Simulation summary

With r2SCAN, we obtain for FeTcTi2 (space group No. 225) a shear modulus of 79 GPa and an E of 206 GPa.
With r2SCAN, we obtain for SrIr2BeB (space group C2/c) a shear modulus of 51 GPa and an E of 136 GPa.
Calculations on Hf2N7Ti6 (space group No. 225) with r2SCAN yield a shear modulus of 156 GPa and an E of 386 GPa.
With r2SCAN+rVV10, we obtain for Hg5K9Te5Tl (space group No. 1) a shear modulus of 8 GPa and an E of 22 GPa.